First-principles data

Boltzmann equation in r2SCAN+rVV10 run on Cu2ZnGeTe4 [I-42m], temperature: 300 finished: r2SCAN Boltzmann-equation mean phonon linewidth relative to frequency at 300 K = 1.11 %, off-diagonal share of the lattice thermal conductivity at 300 K from r2SCAN Boltzmann transport = 0.91 %
DFT (r2SCAN) run on CaSb₂Te₄ [R3̄m] finished: theoretical VBM–CBM gap = 0.86 eV